Simulation summary

With r²SCAN, we obtain for the (101) face of CaCu9Sn4 in I4/mcm a surface energy of 1.1 J/m^2.
With r²SCAN, we obtain for the (201) face of Mo2FeB2 in P4/mbm a r²SCAN adsorption energy of H of -0.88 eV, a r²SCAN adsorption energy of N of -1.26 eV and an E_ads(H) − E_ads(N) (r2SCAN) of 0.375 eV.
Calculations on the (001) surface of CaTa2Ir2 in I4/mmm with r²SCAN (remark: on (001), next to Ir) yield an Ea(CH4* dissociation, r2SCAN) of 1.02 eV, a CH4 dissociation barrier starting from the gas-phase molecule at the r2SCAN level of 0.861 eV and an energy of the CH4 dissociation transition state with the r2SCAN functional of 0.86 eV.
With r2SCAN+rVV10, we obtain for the (010) face of Nd2S3 in Pnma (against: water) (remark: 4f levels left out) an ionization potential (semilocal DFT) of 5.38 eV, an electron affinity χ from a semilocal functional of 4.46 eV, a height of the semi-local DFT conduction band edge above the water reduction level at pH 7 of -0.43 eV, a semilocal DFT driving force for water oxidation at pH 7 of 0.12 eV and a semilocal min(HER margin, OER margin) at pH = 7 of -0.43 eV.
With the study of a defect (r2SCAN+rVV10, against HSE06's band edges), we obtain for a Bi-on-Te substitution (Bi_Te) in Mg3HgTe4 in P-43m a defect formation energy E_f (EF at midgap, most favorable chemical potentials) of 2.29 eV.
With r²SCAN, we obtain for the (2-1-13) surface of CaSbO3 in R3 (remark: perhaps lowered by a distortion) a surface energy of 0.6 J/m^2.
Calculations on La2SiO5 in P21/c with r²SCAN yield an E_form of the lowest-energy stoichiometric antisite pair of 4.80 eV.
Calculations on Mn4FeGe in Cm with r²SCAN yield an incompressibility of 80 GPa.
Calculations on Cu3Ga in P63/mmc with r2SCAN+rVV10 yield a mass density of 9.02 g cm⁻³, a signed distance to the hull of all other phases (positive above) of -4 meV/atom, an E_coh per atom of 3.97 eV/atom and a density of states at the Fermi level of 0.30 per eV per atom.
Calculations on Ho6CoSb2 in P-62m with r²SCAN (remark: 4f moments left out) yield a largest local moment of 1.19 Bohr magnetons, a magnetisation μ0M of 0.16 T, a magnitude of the spin polarisation of the Fermi-level density of states of 28 % and a lowest energy among non-FM spin configurations, referenced to FM of 78 meV per magnetic atom.
With r²SCAN, we obtain for DyNiZn in P-62m an incompressibility of 97 GPa.
With r²SCAN, we obtain for ZnGaON in Pmc21 an E_f of -1.1 eV/atom.
Calculations on BaLaGaO4 in P212121 with DD-RSH-CAM with spin-orbit coupling yield a calculated DD-RSH-CAM minimum direct gap minus fundamental gap of 0.02 eV.
Calculations on FeCH3PO3·H2O in P21 with r2SCAN+rVV10 yield a largest local moment of 3.37 Bohr magnetons, a magnetisation μ0M of 0.00 T and a lowest energy among non-FM spin configurations, referenced to FM of -11 meV per magnetic atom.
With a search for surface states (r2SCAN+rVV10), we obtain for Ag3TeS in P21/c (remark: may differ on a face or cut of like energy; a narrow gap among heavy atoms, without spin-orbit coupling) a calculated total in-gap energy width of surface states of 0.41 eV.
Calculations on Zr2NiAl3 in R-3m with r²SCAN yield an E_form of the lowest-energy stoichiometric antisite pair of 0.28 eV.
With RPBE, we obtain for the (131) face of MoAl2 in Cmcm (slab: large) an Ead of C using RPBE of 1.86 eV, an Ead of O using RPBE of -1.28 eV and a RPBE adsorption energy difference E_ads(C) − E_ads(O) of 3.15 eV.
With HSE, we obtain for Ba(IO3)2 in C2/c an atomic volume of 19 A^3/atom.
With r2SCANh, we obtain for spinel ZnIn2O4 an atomic volume of 13 A^3/atom.
With r²SCAN, we obtain for RbCuPdSe5 in P21/m an E_f of -0.5 eV/atom.
Calculations on chalcopyrite MgGeP2 with the study of doping limits (r2SCAN, against HSE06's band edges) yield an n-type Fermi-level limit below EC of 0.179 eV and a p-type Fermi-level pinning energy above the valence-band maximum of 0.38 eV.
With a hydrogen-like model (on r2SCAN's band mass), we obtain for a Se-on-P substitution (Se_P) in wurtzite BP (remark: a hydrogen-like estimate) a donor ionisation energy EC − ED calculated with HSE06 of 0.06 eV and a HSE06 energy separation between the deepest defect level and the nearest band edge of 0.06 eV.
With r2SCAN+rVV10, we obtain for SnNbS2 in P63/mmc a net magnetic moment μ of 0.0 μB/atom.
With r2SCAN+rVV10, we obtain for the (102) face of Ag2BeGeSe4 in I-42m a VBM depth below vacuum of 5.5 eV.